With r²SCAN+rVV10, we obtain for AuGa5Te8 (C2) an elastic stiffness constant C44 of 28.1 GPa, an elastic stiffness constant C55 of 13.8 GPa, an elastic stiffness constant C66 of 28.3 GPa, an elastic stiffness constant C15 of 0.2 GPa, an elastic stiffness constant C25 of 0.0 GPa and an elastic stiffness constant C35 of -0.1 GPa. With r²SCAN+rVV10 shifted to the HSE06 gap, we obtain for NpCuCl5 (No. 15) a long-wavelength limit of the optical refractive index n∞ of 2.10, an ε_inf of 4.40, an index of refraction at 589 nm of 2.77, a birefringence in the long-wavelength limit of 0.199, a double refraction for 589 nm light of 1.546 and a direct absorption edge (α = 1 μm⁻¹) of 1.88 eV. With r²SCAN+rVV10, we obtain for HfAg2Rb2Te4 (No. 21) a mh* (∥ b) of 0.44 m_e, a c-axis hole mass mh,c of 1.1 m_e and a hole mass along the a-axis of 1.1 m_e. Calculations on AgPoF6 (No. 225) with r²SCAN yield a volume per atom of 20.4 Å³/atom. With r²SCAN+rVV10, we obtain for potassium hexabromoniobate(IV) (K2NbBr6) (No. 139) a NV (300 K) of 1.4e+20 cm^-3, an energy separation to the next valence band of the same spin of 1.57 eV and an absolute energy difference between the majority- and minority-spin VBMs of 1.67 eV. Calculations on SiSF2 (Pnna) with r²SCAN + SOC yield a valence-band spin splitting Δv of 0.00 meV, a valence-band linear Rashba/Dresselhaus spin-splitting coefficient of 0.00 eV Å, a SOC-induced conduction-band spin splitting of 0.00 meV and a spin-splitting parameter α of the conduction band of 0.00 eV Å. Calculations on Au2SrGe2 (No. 129) with r²SCAN yield a wavelength of the dip in R(λ) of 400 nm and a dip reflectance of 42 %. With r²SCAN shifted to the HSE06 gap + SOC, we obtain for MgPoB2O6 (No. 148) a long-wavelength limit of the optical refractive index n∞ of 2.07, an ε_inf of 4.27, an index of refraction at 589 nm of 2.15, a birefringence in the long-wavelength limit of 0.116, a double refraction for 589 nm light of 0.135 and an Abbe number (νd) of 17. Calculations on gamma-magnesium silver antimonide with r²SCAN yield a hull distance of 35 meV/atom, a cohesive energy of the solid of 2.63 eV/atom, a density of 5.71 g/cm^3 and an energy of formation including the spin-orbit interaction of -0.251 eV/atom. Calculations on Cu2MgSr (No. 166) with r²SCAN (remark: metallic, and in good metals electrons carry most of the heat) yield a Wiedemann–Franz electronic thermal conductivity at 300 K of 64 W/mK, a B/G ratio of 2.41, a vl of 3.92 km/s, a S-wave velocity VS of 2.02 km/s, a mean sound velocity vm of 2.27 km/s, a θD of 238 K and an amorphous limit of the lattice thermal conductivity of 0.55 W/mK. With r²SCAN+rVV10 shifted to the HSE06 gap, we obtain for C10H14MgN4O8 (No. 2) a real part of the refractive index at 589 nm with the electric field 39° off the b axis of 1.47, a real part of the refractive index at 589 nm with the electric field 53° off the b axis of 1.80 and a principal refractive index at 589 nm (axis inclined 36° to c) of 1.83. Calculations on CoCm2(SO4)2(TeO3)2 (P-1) with r²SCAN+U shifted to the HSE06 gap yield a long-wavelength limit of the optical refractive index n∞ of 1.85, an ε_inf of 3.41, an index of refraction at 589 nm of 1.88, a birefringence in the long-wavelength limit of 0.081, a double refraction for 589 nm light of 0.091 and an Abbe number (νd) of 41. With r²SCAN, we obtain for RhMgSm4 (No. 216) an absorptive part of the interband relative permittivity at 0.5 eV of 90, an absorptive part of the interband relative permittivity at 0.75 eV of 60, an absorptive part of the interband relative permittivity at 1 eV of 47, an absorptive part of the interband relative permittivity at 1.25 eV of 28, an absorptive part of the interband relative permittivity at 1.5 eV of 22 and an absorptive part of the interband relative permittivity at 2 eV of 22. With r²SCAN, we obtain for In4PtPd3 (No. 166) a spectral reflectance R(λ) at 450 nm of 43 %, a spectral reflectance R(λ) at 550 nm of 43 %, a spectral reflectance R(λ) at 633 nm of 47 % and a spectral reflectance R(λ) at 650 nm of 54 %. Calculations on Al9Mg5 (No. 166) with r²SCAN yield a width of the photon-energy range with hyperbolic dispersion of 0.00 eV and an interband ε2 averaged over 800–2500 nm of 97. Calculations on V2IBr3 (No. 12) with r²SCAN+U+rVV10 yield an unsigned on-site spin magnetic moment (V, w/ SOC) of 2.57 μB. Calculations on C7H13ClOPdS (P-1) with r²SCAN+rVV10 shifted to the HSE06 gap yield a direct absorption edge (α = 1 μm⁻¹) of 3.46 eV, a computed offset of the absorption onset above the band gap of 0.10 eV, a direct absorption edge (α = 10 μm⁻¹) of 3.58 eV, a direct optical absorption coefficient α at λ = 589 nm of 0.00 per μm and a theoretical maximum power conversion efficiency of a 0.5 μm thick solar cell from direct absorption of 1.5 %. With r²SCAN, we obtain for MgZr4In (Cmmm) an elastic stiffness constant C44 of 62.8 GPa, an elastic stiffness constant C55 of 54.7 GPa and an elastic stiffness constant C66 of 61.4 GPa. In the lab, K2HgBr4 (phase not stated) shows a formation enthalpy of -963.6 kJ/mol. Calculations on potassium tetrabromomercurate (K2HgBr4) (No. 55) with r²SCAN+rVV10 yield a formation enthalpy of -1.37 eV/atom. Calculations on ZnZrLa2 (No. 99) with r²SCAN yield a bulk modulus of 34 GPa. Calculations on KAg5Cl6 (C2/m) with r²SCAN yield an electron effective mass m* of 0.34 m_e. Calculations on Pd3Na2Si (No. 166) with r²SCAN yield an optical dielectric constant (real part, 633 nm) of 0.63 and a dielectric loss factor ε″ at 633 nm wavelength of 15. Calculations on Cs2Sb4S7 (P21/c) with r²SCAN+rVV10 yield a Cs 5p PDOS per atom integrated over occupied states of 6.0, a normalized first moment of the occupied Cs 5p projected density of states about the VBM of -7.59 eV, a Sb 5s PDOS per atom integrated over occupied states of 1.8, a normalized first moment of the occupied Sb 5s projected density of states about the VBM of -8.23 eV, a Sb 5p PDOS per atom integrated over occupied states of 2.5 and a S 3p PDOS per atom integrated over occupied states of 4.7. Calculations on CuPd2Ge4 (No. 166) with r²SCAN yield a volume-normalised absorption cross-section of a small spherical particle in water over 400–700 nm of 14 μm²/μm³ and a volume-normalised absorption cross-section of a small spherical particle in water over 700–1350 nm of 3.4 μm²/μm³.